DFT results

A sheet of InSbTe3 (+2% uniaxial strain along a shortest lattice vector, other dimensions held) was studied in DFT (PBEsol) (remark: doubtful), where its valence band maximum below the vacuum level equals 4.90 eV.
A sheet of Bi2Ga4Se6Te3 (on the lattice of Bi2Sb4Se6Te3) was studied in r2SCAN meta-GGA, where its valence band maximum below the vacuum level equals 5.90 eV.
Within HSE06@PBE, a sheet of Al4TeSe2S (+6% biaxial strain in its plane) (remark: doubtful) is found to have a valence band maximum below the vacuum level of 5.96 eV.
Within DFT (PBEsol), a freestanding sheet of ordered InSe₀.₅S₀.₅ (remark: doubtful) is found to have a valence band maximum below the vacuum level of 6.10 eV.
A freestanding sheet of W₂MoTe₂SSe₃ (in-plane εxx = εyy = -1.5%) was studied in HSE06@PBE (remark: doubtful), where its valence band maximum below the vacuum level equals 5.02 eV.
Within WC, a freestanding sheet of HfSn₂S₅Se (in-plane εxx = εyy = +2.4%) is found to have a valence band maximum below the vacuum level of 6.28 eV.
Within PW91, a freestanding sheet of boron nitride is found to have a valence band maximum below the vacuum level of 5.85 eV.
Within DFT (PBE), a freestanding sheet of ordered GeS₀.₅Se₀.₅ is found to have a valence band maximum below the vacuum level of 4.19 eV.
A freestanding sheet of SnBi₂Te₄ was studied in DFT (PBEsol), where its valence band maximum below the vacuum level equals 5.09 eV.
Within DFT (PBE), a freestanding sheet of WSSe (in-plane εxx = εyy = +2%) (remark: doubtful) is found to have a valence band maximum below the vacuum level of 5.00 eV.
A freestanding sheet of ordered Mg₀.₅Zn₀.₅Cl₂ was studied in DFT (PBEsol), where its valence band maximum below the vacuum level equals 7.95 eV.
Within WC, a freestanding sheet of VPO₃ (remark: doubtful) is found to have a valence band maximum below the vacuum level of 5.11 eV.
A sheet of SnP2S6 was studied in PBE+D3, where its valence band maximum below the vacuum level equals 6.33 eV.
Within HSE06@PBE, a sheet of GaSbSe2Te (+1.5% biaxial strain in its plane) (remark: doubtful) is found to have a valence band maximum below the vacuum level of 5.61 eV.
A freestanding sheet of MoSSe was studied in PW91 (remark: doubtful), where its valence band maximum below the vacuum level equals 6.06 eV.
A freestanding sheet of GeSb₂Se₄ (in-plane εxx = εyy = -0.75%) was studied in HSE06@PBE (remark: doubtful: the step to a band edge, which was taken from another method's bands, may not hold here), where its valence band maximum below the vacuum level equals 5.81 eV.
Within PW91+SOC, a freestanding sheet of germanium monotelluride is found to have a valence band maximum below the vacuum level of 4.29 eV.
A freestanding sheet of antimony tritelluride (uniaxial ε = +0.8% along the shortest lattice translation) was studied in DFT (PBE), where its valence band maximum below the vacuum level equals 5.03 eV.
Within r2SCAN meta-GGA, a freestanding sheet of As₆SSe₄Te₄ (lattice fixed to that of Sb₆SSe₄Te₄) (remark: doubtful: a control may not isolate what it is meant to, or may not be quite as described) is found to have a valence band maximum below the vacuum level of 5.65 eV.
Within rSCAN, a freestanding sheet of arsenic(III) telluride is found to have a valence band maximum below the vacuum level of 4.63 eV.
A freestanding sheet of HfSnS₄ (uniaxial ε = +1.5% along the shortest lattice translation) was studied in DFT (PBEsol), where its valence band maximum below the vacuum level equals 6.62 eV.
A freestanding sheet of lead dibromide was studied in DFT (PBEsol), where its valence band maximum below the vacuum level equals 6.93 eV.
A freestanding sheet of indium(II) selenide was studied in DFT-LDA, where its valence band maximum below the vacuum level equals 6.11 eV.
Within r2SCAN meta-GGA, a freestanding sheet of Bi₃SbTe₆ (in-plane εxx = εyy = +2.4%) (remark: doubtful) is found to have a valence band maximum below the vacuum level of 5.52 eV.